Relaxed structures from a DFT study of Ga on In's site next to Si on In's site in In2O3 (Ia-3)

They can include metastable forms and reference structures, such as a clean host or a free molecule. Learned potentials proposed many of the starting structures, and made any amorphous part.

A periodic cell (GaIn62O96Si, charge +1), relaxed in HSE06:
160
Lattice="-10.1395 0 10.1395 -10.1395 0 -10.1395 0 -10.1395 -10.1395" pbc="T T T"
O -8.949 -9.033 -16.767
O -11.707 -8.932 -16.322
In -10.134 -7.598 -15.546
In -7.6 -9.81 -15.218
O -13.641 -8.926 -14.102
O -8.994 -8.528 -13.974
O -11.196 -6.6 -13.984
O -6.255 -9.063 -13.672
In -14.863 -10.135 -12.677
In -9.812 -10.097 -12.676
In -12.636 -7.599 -12.678
In -7.521 -7.616 -12.639
In -10.452 -5.026 -12.625
O -11.313 -8.982 -11.681
O -5.974 -6.766 -11.551
O -14.082 -8.555 -11.346
O -3.902 -8.629 -11.334
O -11.57 -6.242 -11.253
O -11.267 -3.493 -11.302
O -8.588 -8.831 -11.211
O -8.626 -5.882 -11.213
In -10.092 -7.519 -10.344
In -12.663 -9.783 -10.144
In -2.529 -9.817 -10.132
Si -7.609 -5.071 -10.136
In -12.63 -4.731 -10.11
In -5.106 -7.601 -9.892
In -15.205 -7.609 -9.796
In -10.12 -2.581 -9.775
O -8.442 -3.954 -9.229
O -16.782 -8.967 -9.031
O -6.67 -8.834 -9.022
O -13.613 -6.265 -9.039
O -3.648 -6.25 -9.032
O -6.616 -5.887 -9.04
O -11.693 -1.221 -9.016
O -11.27 -8.594 -8.935
O -1.132 -8.574 -8.936
O -14.044 -3.504 -8.935
O -9.327 -6.536 -8.655
O -14.023 -9.023 -8.578
O -3.905 -8.999 -8.591
O -16.392 -6.185 -8.57
O -8.947 -1.188 -8.561
O -11.195 -4.022 -8.5
In -7.724 -7.522 -7.658
In -5.422 -10.087 -7.588
In -17.742 -7.613 -7.612
In -12.664 -7.599 -7.602
In -2.572 -7.605 -7.603
In -14.856 -5.067 -7.602
In -4.758 -5.033 -7.648
In -7.62 -2.616 -7.63
In -12.643 -2.549 -7.582
In -10.48 -0.003 -7.605
Ga -9.929 -5.149 -7.492
O -6.292 -4.022 -6.658
O -8.961 -9.022 -6.641
O -1.223 -6.184 -6.635
O -11.321 -6.124 -6.607
O -16.396 -3.931 -6.631
O -14.01 -1.099 -6.637
O -9.129 -3.655 -6.419
O -16.326 -8.596 -6.278
O -6.235 -8.487 -6.305
O -14.089 -6.635 -6.282
O -4.006 -6.603 -6.299
O -11.241 -1.56 -6.26
O -11.711 -8.927 -6.176
O -18.727 -6.264 -6.208
O -8.611 -6.256 -6.154
O -13.644 -3.865 -6.178
O -3.521 -3.868 -6.193
O -6.664 -1.249 -6.207
In -10.144 -7.605 -5.398
In -15.21 -2.519 -5.407
In -5.078 -2.537 -5.414
In -7.619 -9.775 -5.084
In -12.671 -5.403 -5.063
In -2.535 -5.396 -5.07
In -7.628 -4.76 -5.07
In -17.74 -4.737 -5.088
In -12.676 -0.332 -5.07
In -10.142 -2.555 -4.761
In -15.203 -7.62 -4.743
In -5.077 -7.595 -4.735
O -13.641 -8.949 -3.96
O -16.794 -6.28 -3.998
O -8.596 -1.192 -3.978
O -9.019 -8.584 -3.868
O -11.245 -6.636 -3.856
O -6.626 -6.267 -3.936
O -11.706 -3.865 -3.948
O -1.554 -3.869 -3.938
O -6.204 -3.51 -3.894
O -14.1 -1.559 -3.873
O -3.958 -1.576 -3.874
O -16.328 -3.519 -3.833
O -6.261 -9.038 -3.513
O -13.99 -6.191 -3.541
O -3.847 -6.181 -3.511
O -19.071 -4.004 -3.472
O -8.952 -3.938 -3.542
O -11.336 -1.1 -3.509
In -15.529 -5.111 -2.558
In -12.67 -7.618 -2.536
In -7.601 -7.613 -2.526
In -10.486 -5.068 -2.534
In -5.406 -5.068 -2.532
In -17.754 -2.557 -2.536
In -12.669 -2.518 -2.538
In -7.607 -2.511 -2.545
In -2.548 -2.54 -2.529
In -4.717 -0.009 -2.537
O -11.312 -9.029 -1.558
O -8.951 -6.183 -1.569
O -14.05 -3.934 -1.569
O -16.395 -1.194 -1.569
O -6.276 -1.092 -1.554
O -3.866 -3.98 -1.545
O -6.188 -6.632 -1.187
O -11.259 -3.501 -1.197
O -19.152 -1.6 -1.19
O -9.027 -1.509 -1.202
O -8.56 -8.966 -1.11
O -11.728 -6.266 -1.092
O -6.638 -3.857 -1.119
O -13.64 -1.179 -1.116
O -3.506 -1.22 -1.105
O -16.831 -4.052 -0.986
In -10.14 -7.612 -0.343
In -15.19 -2.534 -0.337
In -5.065 -2.532 -0.327
In -7.603 -5.406 -0.001
In -12.69 -4.726 -0.006
In -17.746 -0.374 0.004
In -7.609 -0.302 0.004
In -10.138 -2.523 0.335
O -8.573 -3.863 1.119
O -11.703 -1.202 1.113
O -9.02 -6.638 1.187
O -14.083 -3.492 1.192
O -16.336 -1.605 1.189
O -6.178 -1.512 1.198
O -11.343 -3.967 1.559
O -8.938 -1.099 1.559
In -9.804 -5.071 2.529
In -12.667 -2.53 2.539
In -7.603 -2.512 2.536
In -15.56 -0.019 2.525
In -10.49 0 2.541
O -14.023 -1.117 3.505
O -9.019 -3.502 3.889
O -11.258 -1.561 3.879
O -6.629 -1.164 3.958
In -12.677 -0.343 5.072
In -10.145 -2.532 5.416
O -8.573 -1.214 6.183
O -11.337 -1.12 6.643
In -9.79 -0.012 7.608

A periodic cell (GaIn62O96Si, charge +1), relaxed in DD-r2SCAN (23.2% exact exchange):
160
Lattice="-10.079 0 10.079 -10.079 0 -10.079 0 -10.079 -10.079" pbc="T T T"
O -8.893 -8.986 -16.667
O -11.638 -8.88 -16.223
In -10.074 -7.557 -15.453
In -7.554 -9.755 -15.125
O -13.559 -8.874 -14.019
O -8.943 -8.479 -13.888
O -11.126 -6.566 -13.897
O -6.221 -9.013 -13.586
In -9.753 -10.041 -12.6
In -12.561 -7.557 -12.6
In -7.482 -7.568 -12.563
In -10.383 -5.005 -12.547
O -11.247 -8.935 -11.61
O -5.94 -6.724 -11.478
O -3.883 -8.582 -11.268
O -14.001 -8.508 -11.279
O -11.504 -6.212 -11.182
O -8.576 -5.849 -11.15
O -11.194 -3.478 -11.238
O -8.536 -8.782 -11.142
In -10.033 -7.482 -10.282
In -2.515 -9.764 -10.071
In -12.588 -9.731 -10.082
Si -7.564 -5.041 -10.076
In -12.553 -4.708 -10.049
In -5.075 -7.561 -9.833
In -15.114 -7.568 -9.737
In -10.061 -2.568 -9.717
O -8.393 -3.931 -9.173
O -16.682 -8.916 -8.979
O -6.632 -8.784 -8.97
O -13.532 -6.235 -8.987
O -3.624 -6.219 -8.981
O -6.574 -5.853 -8.982
O -11.624 -1.22 -8.965
O -11.2 -8.548 -8.878
O -1.123 -8.526 -8.881
O -13.962 -3.487 -8.879
O -9.273 -6.495 -8.605
O -13.937 -8.977 -8.525
O -3.88 -8.953 -8.54
O -16.296 -6.15 -8.518
O -8.893 -1.18 -8.509
O -11.13 -4.005 -8.449
In -17.636 -7.571 -7.565
In -12.588 -7.557 -7.555
In -2.556 -7.561 -7.56
In -7.676 -7.478 -7.613
In -14.768 -5.04 -7.557
In -4.738 -5.012 -7.605
In -7.578 -2.603 -7.581
In -10.418 -0.006 -7.56
In -5.389 -10.03 -7.542
In -12.566 -2.539 -7.536
Ga -9.872 -5.12 -7.447
O -8.905 -8.972 -6.604
O -11.255 -6.089 -6.57
O -1.218 -6.148 -6.595
O -6.26 -4.005 -6.617
O -16.3 -3.914 -6.593
O -13.924 -1.094 -6.599
O -9.083 -3.638 -6.382
O -6.197 -8.438 -6.27
O -3.986 -6.568 -6.264
O -16.226 -8.549 -6.241
O -14.008 -6.6 -6.245
O -18.615 -6.233 -6.168
O -3.503 -3.85 -6.154
O -11.171 -1.553 -6.225
O -6.626 -1.247 -6.165
O -11.642 -8.878 -6.135
O -8.561 -6.223 -6.116
O -13.562 -3.844 -6.137
In -10.084 -7.564 -5.366
In -15.119 -2.507 -5.375
In -5.049 -2.529 -5.381
In -7.575 -9.721 -5.054
In -17.633 -4.713 -5.059
In -12.595 -5.374 -5.033
In -2.52 -5.367 -5.04
In -7.584 -4.735 -5.038
In -12.6 -0.333 -5.039
In -15.112 -7.579 -4.714
In -5.046 -7.554 -4.707
In -10.081 -2.543 -4.733
O -16.694 -6.247 -3.976
O -8.545 -1.191 -3.956
O -13.56 -8.899 -3.938
O -6.588 -6.236 -3.915
O -1.543 -3.851 -3.916
O -11.636 -3.843 -3.928
O -6.165 -3.493 -3.867
O -8.97 -8.537 -3.843
O -11.176 -6.6 -3.832
O -16.226 -3.5 -3.81
O -14.018 -1.553 -3.848
O -3.938 -1.574 -3.848
O -6.226 -8.991 -3.492
O -13.905 -6.156 -3.518
O -3.824 -6.145 -3.489
O -18.952 -3.987 -3.452
O -8.897 -3.921 -3.519
O -11.269 -1.094 -3.487
In -12.595 -7.577 -2.521
In -7.556 -7.572 -2.511
In -15.434 -5.081 -2.545
In -10.423 -5.042 -2.518
In -5.374 -5.043 -2.516
In -17.646 -2.545 -2.521
In -12.593 -2.507 -2.523
In -7.562 -2.501 -2.528
In -2.531 -2.532 -2.513
In -14.775 0.001 -2.521
In -4.691 -0.014 -2.522
O -8.896 -6.148 -1.56
O -13.963 -3.917 -1.559
O -16.298 -1.186 -1.559
O -11.247 -8.983 -1.549
O -3.84 -3.965 -1.534
O -6.24 -1.088 -1.544
O -6.148 -6.597 -1.181
O -11.189 -3.485 -1.191
O -19.04 -1.596 -1.184
O -8.976 -1.505 -1.195
O -8.51 -8.915 -1.1
O -11.658 -6.236 -1.083
O -6.599 -3.837 -1.109
O -13.559 -1.178 -1.106
O -3.485 -1.22 -1.096
O -16.73 -4.027 -0.98
In -10.079 -7.571 -0.34
In -15.1 -2.523 -0.334
In -5.035 -2.522 -0.323
In -7.558 -5.379 0
In -12.615 -4.704 -0.005
In -17.641 -0.375 0.005
In -7.563 -0.303 0.005
In -10.078 -2.513 0.333
O -8.522 -3.842 1.109
O -11.635 -1.202 1.105
O -8.97 -6.603 1.183
O -14.005 -3.477 1.188
O -16.238 -1.601 1.186
O -6.138 -1.508 1.193
O -11.278 -3.951 1.55
O -8.884 -1.094 1.551
In -9.746 -5.045 2.514
In -12.594 -2.522 2.525
In -7.557 -2.501 2.521
In -15.467 -0.024 2.51
In -10.427 -0.006 2.527
O -13.939 -1.114 3.485
O -8.968 -3.484 3.863
O -11.189 -1.559 3.854
O -6.59 -1.163 3.937
In -12.602 -0.346 5.042
In -10.084 -2.524 5.384
O -8.52 -1.213 6.143
O -11.271 -1.116 6.604
In -9.733 -0.017 7.563

A periodic cell (GaIn62O96Si, charge +1), relaxed in r2SCAN:
160
Lattice="-10.1569 0 10.1569 -10.1569 0 -10.1569 0 -10.1569 -10.1569" pbc="T T T"
O -8.963 -9.054 -16.796
O -11.729 -8.95 -16.351
In -10.152 -7.615 -15.573
In -7.612 -9.829 -15.241
O -13.662 -8.944 -14.125
O -9.01 -8.542 -13.998
O -11.215 -6.617 -14.007
O -6.269 -9.08 -13.689
In -9.828 -10.119 -12.697
In -12.658 -7.615 -12.698
In -7.541 -7.624 -12.658
In -10.462 -5.045 -12.643
O -11.331 -9.001 -11.699
O -5.983 -6.779 -11.569
O -14.107 -8.572 -11.365
O -3.91 -8.647 -11.353
O -11.595 -6.26 -11.269
O -11.282 -3.504 -11.323
O -8.602 -8.853 -11.23
O -8.64 -5.896 -11.234
In -10.11 -7.54 -10.363
In -12.686 -9.805 -10.16
Si -7.623 -5.081 -10.153
In -2.533 -9.84 -10.149
In -12.649 -4.745 -10.125
In -5.115 -7.62 -9.909
In -15.232 -7.626 -9.811
In -10.137 -2.59 -9.791
O -8.459 -3.969 -9.24
O -13.636 -6.282 -9.055
O -3.65 -6.268 -9.051
O -6.625 -5.901 -9.055
O -16.813 -8.986 -9.047
O -6.684 -8.856 -9.038
O -1.133 -8.591 -8.951
O -11.713 -1.229 -9.033
O -11.289 -8.613 -8.948
O -14.068 -3.513 -8.949
O -9.347 -6.548 -8.673
O -14.047 -9.045 -8.589
O -3.912 -9.02 -8.606
O -16.421 -6.199 -8.583
O -8.962 -1.191 -8.573
O -11.212 -4.036 -8.511
In -7.734 -7.534 -7.675
In -4.776 -5.052 -7.666
In -5.432 -10.108 -7.6
In -17.773 -7.63 -7.624
In -12.685 -7.616 -7.614
In -2.577 -7.62 -7.618
In -14.881 -5.08 -7.615
In -12.662 -2.559 -7.594
In -7.637 -2.624 -7.64
In -10.499 -0.006 -7.618
Ga -9.944 -5.161 -7.504
O -8.975 -9.038 -6.657
O -6.307 -4.033 -6.668
O -14.033 -1.105 -6.652
O -1.225 -6.198 -6.647
O -11.34 -6.137 -6.622
O -16.424 -3.942 -6.645
O -9.15 -3.662 -6.428
O -16.353 -8.613 -6.288
O -6.248 -8.5 -6.317
O -14.114 -6.652 -6.292
O -4.015 -6.62 -6.311
O -11.26 -1.565 -6.271
O -11.733 -8.948 -6.184
O -18.757 -6.279 -6.217
O -8.629 -6.264 -6.171
O -13.666 -3.876 -6.186
O -3.529 -3.882 -6.204
O -6.679 -1.255 -6.215
In -10.162 -7.622 -5.409
In -15.236 -2.526 -5.417
In -5.088 -2.548 -5.424
In -7.634 -9.795 -5.094
In -12.692 -5.417 -5.072
In -2.539 -5.409 -5.079
In -7.644 -4.769 -5.078
In -17.769 -4.748 -5.098
In -12.698 -0.336 -5.078
In -10.159 -2.562 -4.769
In -15.229 -7.637 -4.748
In -5.086 -7.612 -4.743
O -13.663 -8.969 -3.967
O -16.824 -6.293 -4.004
O -11.728 -3.875 -3.956
O -8.61 -1.197 -3.984
O -9.038 -8.6 -3.875
O -11.264 -6.653 -3.863
O -6.642 -6.282 -3.946
O -1.556 -3.883 -3.943
O -6.214 -3.518 -3.898
O -14.124 -1.566 -3.879
O -3.967 -1.587 -3.88
O -16.353 -3.525 -3.841
O -6.273 -9.059 -3.519
O -14.013 -6.205 -3.544
O -3.856 -6.195 -3.515
O -19.1 -4.016 -3.478
O -8.967 -3.95 -3.543
O -11.355 -1.104 -3.513
In -15.555 -5.121 -2.564
In -12.692 -7.636 -2.54
In -7.614 -7.63 -2.531
In -10.505 -5.081 -2.538
In -5.416 -5.081 -2.536
In -17.783 -2.565 -2.539
In -2.551 -2.552 -2.533
In -12.691 -2.526 -2.542
In -7.621 -2.52 -2.547
In -14.889 0.001 -2.54
In -4.726 -0.014 -2.541
O -11.332 -9.051 -1.562
O -8.966 -6.197 -1.573
O -14.073 -3.945 -1.574
O -16.423 -1.196 -1.572
O -6.286 -1.099 -1.557
O -3.871 -3.994 -1.546
O -6.197 -6.65 -1.19
O -11.278 -3.51 -1.199
O -19.186 -1.61 -1.192
O -9.044 -1.519 -1.203
O -8.574 -8.985 -1.111
O -11.749 -6.283 -1.094
O -6.651 -3.868 -1.119
O -13.663 -1.186 -1.116
O -3.51 -1.228 -1.106
O -16.861 -4.062 -0.987
In -10.157 -7.629 -0.344
In -15.218 -2.543 -0.337
In -5.073 -2.542 -0.326
In -7.617 -5.42 0
In -12.713 -4.739 -0.006
In -17.777 -0.379 0.005
In -7.621 -0.307 0.004
In -10.156 -2.533 0.336
O -8.587 -3.873 1.12
O -11.727 -1.21 1.116
O -9.038 -6.655 1.191
O -14.112 -3.504 1.196
O -16.366 -1.615 1.194
O -6.187 -1.521 1.201
O -11.364 -3.98 1.563
O -8.954 -1.104 1.564
In -9.821 -5.084 2.534
In -12.691 -2.542 2.545
In -7.616 -2.52 2.54
In -15.588 -0.025 2.53
In -10.509 -0.006 2.547
O -14.048 -1.124 3.51
O -9.036 -3.509 3.894
O -11.277 -1.572 3.886
O -6.642 -1.17 3.966
In -12.7 -0.35 5.081
In -10.162 -2.543 5.427
O -8.585 -1.22 6.192
O -11.357 -1.126 6.657
In -9.807 -0.017 7.621
